DFT results

Task: estimate the DD-PBE0 on HSE06 geometries result for the Sn(Hf)-C(O) complex in monoclinic HfO₂ (charge +1, spin 1/2, on the O site with 3 Hf at a mean 2.08 Å, about C1 symmetry, nucleus: O with 3 Hf at 2.10 to 2.16 Å, 2.72 Å from the atom with the most spin) (remark: this charge is never the stable one).
Answer: isotropic ¹⁷O hyperfine coupling a -12.1 MHz, axial ¹⁷O hyperfine coupling b (A∥ = a + 2b) -5.45 MHz, quadrupole coupling eQVzz/h of ¹⁷O 1.22 MHz and net spin on the atom (in its Voronoi cell) 0.036 electrons